Simulation summary

- hexagonal ThLa2 (P63mc): DFT-r2SCAN formation energy 0.01 eV/atom
- CsCl-type RhMg: DFT-r2SCAN formation energy -0.47 eV/atom
- cubic IrSrNaH6 (F-43m): DFT-r2SCAN formation energy -0.65 eV/atom
- tetragonal AuCs2Cl (P4/mmm): r2SCAN+rVV10 formation energy -1.31 eV/atom